First-principles data

compound, symmetry, system, experiment, method, remark, E_f [eV atom⁻¹]
Sn2PtS2Se4, Cm, "sheet, 1 layer", -, PBE+D3(BJ), -, -0.32
ordered Al₀.₂₅In₀.₇₅, "Pm3̄m, No. 221", -, -, revPBE, -, 0.14
Ge₂BiSbTe₅, "Cm, No. 8", -, -, r2SCAN meta-GGA, -, -0.07
alpha-LiGaO₂, -, -, -, optB88-vdW, doubtful: it includes the strain energy of another functional's geometry, -2.17
MnSTe, Pca21, -, -, GGA-PBEsol, -, -0.28
InSe, Pnnm, -, "InSe (phase not stated): formation enthalpy = -0.611 eV/atom (298 K, combustion calorimetry)", DFT-LDA, doubtful: it includes the strain energy of another functional's geometry, -0.47
Cd₂Zn₄S₃TeSe₂, "Cm, No. 8", -, -, GGA-PBE, -, -0.63
beta-PbO, -, "two-dimensional crystal, 1L nanosheet", -, PBE+D3(BJ), -, -1.03
MgSn₃PbSe₃Te₂, "Cm, No. 8", -, -, SevenNet-0 (machine-learned potential), -, -0.53
K-Pb compound KPb₂, "Fd3̄m, No. 227", -, -, r2SCAN meta-GGA, -, -0.24
NaLaHf2O6, Imm2, -, -, DFT-LDA, doubtful: it includes the strain energy of another functional's geometry, -3.61
GeBi₂Te₄, "R3m, No. 160", -, "GeBi2Te4 (R-3m): formation enthalpy = -114 kJ/mol, or -0.169 eV/atom", vdW-DF2, doubtful: it includes the strain energy of another functional's geometry, -0.14